DFT results

HISS predicts that Sc4IrCu3 [I4/mmm] (ordered I4/mmm structure with 42% unlike-atom pairs) has an electronic DOS in a window of about ±0.4 eV centered on the Fermi energy of 0.475 states/eV per atom.
hybrid DFT (HSE06) predicts that ScAu4As2 [P42/mnm] has an electronic DOS in a window of about ±0.4 eV centered on the Fermi energy of 0.256 states/eV per atom.
DFT (PBEsol) gives Sc6AsP4Bi [C2/m] an electronic DOS in a window of about ±0.4 eV centered on the Fermi energy of 0.196 states/eV per atom.
MS-PBEl gives InSb [Cmcm] (+2% biaxial strain in the (100) plane) an electronic DOS in a window of about ±0.4 eV centered on the Fermi energy of 0.404 states/eV per atom and a ⟨σ_∥⟩ (tension positive) of 1.766 GPa.